compound & symmetry & theory & fully spin-polarised energy range at the top of the valence band [eV] & onset of opposite-spin states above the bottom of the conduction band [eV] \\
\hline
MnFeBr4 & C2/m & r2SCAN+U+rVV10 & 0.31 & 1.00 \\
Rb2CaPu3O12 & P-1 & r2SCAN+U & 0.21 & 0.16 \\
Ce2PuN4 & Pbam & r2SCAN & 1.01 & 0.13 \\
MgNiBr4 & R-3m & r2SCAN+U+rVV10 & 0.24 & 2.25 \\
KNaPuSe3 & P21/m & r2SCAN+rVV10 & 0.41 & 1.49 \\
CrUMoO6 & P-31c & r2SCAN+U & 1.32 & 0.15 \\
Li3LaU2Se6 & C2/m & r2SCAN & 2.06 & 0.38 \\
Rb2UBr5 & Pnma & r2SCAN+U & 2.16 & 0.60 \\
Na2Y2PaS6 & C2/m & r2SCAN+rVV10 & 2.28 & 0.11 \\
V(OH)3 & P-1 & r2SCAN+U & 2.42 & 1.27 \\
C28H22Cl2CuN6O2S2 & P-1 & r2SCAN+rVV10 & 0.53 & 0.99 \\
Li4CuV5O15Cl & P4 & r2SCAN+U & 0.43 & 0.04 \\